Calculations on a surface Cu atom (bonded to 2 O, and to Cl of the adsorbate; level with the adsorbate-free surface's top heavy atom) beside reacted Si2Cl6 (split into Cl4Si2 (on Cu and O) and 2 × Cl (on Cu)) on clean Cu2O(111) surface (surface coverage 0.81 nm⁻²) with r2SCAN+rVV10 (remark: another termination may be more stable; the surface is metastable, as it has a lower form; other products may be lower) yield a shortest bond length Cu-O of 1.89 Å, a longest bond length Cu-O of 1.96 Å and a bond length Cu-Cl (to the adsorbate) of 2.49 Å.